First-principles data

crystal; method; work of separation (WoS) [J/m^2]; shortest interfacial contact distance [Å]; V_CPD [eV]
MnAs(101̄0) [P6₃/mmc] covered by Co₂AlSi₂(011̄1) [P3̄m1]; r2SCAN+rVV10; 1.96; 2.41; -0.283